First-principles data

[DFT-PBEsol] Cu (space group Fm-3m), solute Bi on the (100) surface, unreconstructed, with the step along [011], on the vicinal (9 -1 1) surface with terraces 11.4 Å wide, one Bi per 7.6 Å of step, relative to Bi in place of a top-layer Cu atom in the terrace's middle (remark: not checked against measurements): site energy (in place of a step-edge Cu atom) = -0.16 eV, site energy (attached to the step as an adatom, with the extra Cu atom at the bulk's energy) = -0.03 eV, site energy (as an adatom on the terrace, with the extra Cu atom at the bulk's energy) = 0.30 eV